{"compound": "UCr2Si2", "space_group": "I4/mmm", "method": "r2SCAN", "sizes of spin moments (with spin-orbit coupling, U) [μB]": 2.04, "sizes of spin moments (with spin-orbit coupling, Cr) [μB]": 2.78, "net spin moment (with spin-orbit coupling) [μB per formula unit]": 2.24}
{"compound": "CsNiS3U", "space_group": "#63", "method": "r2SCAN+rVV10", "sizes of spin moments (with spin-orbit coupling, Ni) [μB]": 0.66, "sizes of spin moments (with spin-orbit coupling, U) [μB]": 1.55, "net spin moment (with spin-orbit coupling) [μB per formula unit]": 0.91}
{"compound": "NpO6SbTl", "space_group": "#74", "method": "r2SCAN+U", "sizes of spin moments (with spin-orbit coupling, Np) [μB]": 0.97}
{"compound": "BrCl6Rb2U", "space_group": "#1", "method": "r2SCAN+U", "sizes of spin moments (with spin-orbit coupling, U) [μB]": 1.03, "net spin moment (with spin-orbit coupling) [μB per formula unit]": 0.93}
{"compound": "K2U2SnSe6", "space_group": "C2/m", "method": "r2SCAN+rVV10", "sizes of spin moments (with spin-orbit coupling, U) [μB]": 1.90, "net spin moment (with spin-orbit coupling) [μB per formula unit]": 3.77}
{"compound": "Nb2WO7F", "space_group": "Cmmm", "method": "r2SCAN+U", "sizes of spin moments (with spin-orbit coupling, W) [μB]": 0.20}
{"compound": "Cl2CuI2Rb2", "space_group": "#64", "method": "r2SCAN+U+rVV10", "sizes of spin moments (with spin-orbit coupling, Cu) [μB]": 0.44}
{"compound": "MnRh2Pt8", "space_group": "C2/m", "method": "r2SCAN", "sizes of spin moments (with spin-orbit coupling, Mn) [μB]": 4.02, "sizes of spin moments (with spin-orbit coupling, Rh) [μB]": 0.01, "sizes of spin moments (with spin-orbit coupling, Pt) [μB]": 0.07}
{"compound": "Ba2EuO6Re", "space_group": "#87", "method": "r2SCAN", "sizes of spin moments (with spin-orbit coupling, Eu) [μB]": 6.26, "sizes of spin moments (with spin-orbit coupling, Re) [μB]": 0.67, "net spin moment (with spin-orbit coupling) [μB per formula unit]": 7.92}
{"compound": "Br6K3Pa", "space_group": "#14", "method": "r2SCAN+rVV10", "sizes of spin moments (with spin-orbit coupling, Pa) [μB]": 1.68, "net spin moment (with spin-orbit coupling) [μB per formula unit]": 1.92}
{"compound": "PaRb3Sc3Te8", "space_group": "#166", "method": "r2SCAN+rVV10", "sizes of spin moments (with spin-orbit coupling, Pa) [μB]": 0.95, "net spin moment (with spin-orbit coupling) [μB per formula unit]": 0.93}
{"compound": "GdNiSb2", "space_group": "P4/nmm", "method": "r2SCAN", "sizes of spin moments (with spin-orbit coupling, Gd) [μB]": 7.07}